DFT results

an adatom of O on free-standing monolayer 1T-SnSe2; r2SCAN+rVV10 (remark: the same atoms are lower as another defect; not checked against measurements); binding energy of the free neutral atom to the sheet (positive if bound): 3.55 eV
the reaction AlHF2* → AlF2* + H* on Al/Ir-terminated IrAl(110); optB88-vdW//rev-vdW-DF2 (remark: the same calculation in rev-vdW-DF2 missed its lab check); TS energy vs. gas-phase reactant: -2.76 eV
amorphous In-Zn oxide (In:Zn = 1:1), O atom (bonded to 2 In and 2 Zn; 3.58 Å from the defect) at an O vacancy (charge +2; the missing O was bonded to 4 In; nearest metals In at 2.3 Å, In at 2.3 Å, In at 2.3 Å, In at 2.5 Å and In at 3.3 Å); r²SCAN (remark: not checked against measurements; a learned potential made the glass; the structure isn't a minimum in HSE06; includes a lasting rearrangement of the glass; without the cell's charged background, about 0.2 eV higher per unit of positive charge; with the core hole its sign may differ); initial-state O 1s binding energy relative to the average for oxygen in the defect-free film: -0.38 eV; initial-state ΔBE(O 1s) vs. the same atom without the defect: -0.10 eV
clean (111) facet of Pt, reaction Ru(C6H6)(chd) → C12H13Ru* + H* (by C-H scission; Ru(C6H6)(chd) = (benzene)(1,3-cyclohexadiene)ruthenium), simulation cell cross-section 1.07 nm²; rev-vdW-DF2//r2SCAN+rVV10 (remark: r2SCAN+rVV10 missed its lab check on barriers; its electronic state is in doubt; the saddle may be that of another motion); TS energy relative to separated reactants: -0.82 eV
amorphous In-Ga-Zn oxide (In:Ga:Zn = 1:3:2), H atom (of a hydroxyl; nearest O at 0.986 and 1.85 Å; its O has Zn at 2.04 Å (which has 4 O), In at 2.19 Å (6 O), In at 2.33 Å (5 O)) at interstitial H (charge -1; as a hydroxyl; nearest metals Zn at 2.5 Å, In at 2.7 Å, Ga at 2.8 Å, In at 2.8 Å and In at 3.0 Å); HSE06 on r2SCAN geometries (remark: such values missed their lab check, which had only other elements; a learned potential made the glass; metals trap two of the electrons, and in HSE06 such forms are almost never as stable as charge +1; includes a lasting rearrangement of the glass); C_Q(²H): 0.231 MHz; electric-field-gradient (EFG) asymmetry η: 0.03
gas-phase dissociative electron attachment e⁻ + MgCpH → MgCp⁻ + H; CCSD(T)//ωB97X-D3(BJ) (remark: not checked against measurements); thermochemical threshold E$_{th}$(0 K): 2.07 eV
gaseous Ta(OEt), name: ethoxotantalum; B2GP-PLYP-D3(BJ)//ωB97X-D3(BJ) (remark: not checked against measurements; spin-contaminated; a ground state's spin is unsure); IP_ad: 6.35 eV
gas-phase reaction NbCl4(hmds) → NbCl4 + hmds, hmds: bis(trimethylsilyl)amido; r2SCAN-D4//PBE0-D3(BJ) (remark: not checked against measurements); bond dissociation enthalpy, ΔH_298: 296.2 kJ/mol